formula, system, theory, ionization potential [eV]
arsenic trisulfide, "sheet, ε_yy = +2%, other strain components zero, y in-plane and ⊥ shortest lattice vector", DFT-PBEsol, 5.83
platinum disulfide, sheet, PW91, 6.42
scandium chloride, "sheet, same cell size and shape as FeCl3", DFT-r2SCAN, 8.41
bismuth sulfide, sheet, HSE06@PBE, 6.77